First-principles data

Formula, Symmetry, Theory, Elastic Debye temperature [K]
HfTaNbAl9, "Fmm2, #42", DFT-PBEsol, 538.2
CuAuAg4, "C2/m, #12", DFT (LDA), 232.9
Sc2NiIn, "P4/mmm, #123", DFT-PBEsol, 339.3
HfTiMoCu, "P4mm, #99", DFT-PBEsol, 302.6
MgTiCuIn, "P4mm, #99", DFT-PBEsol, 340.4
GaBiS3, "P21/m, #11", PBE0, 220.5
ordered Cs0.5K0.5AgTe, "P-3m1, #164", DFT-PBEsol, 175.7
CdAs2, "Pna21, #33", DFT-PBEsol, 219.8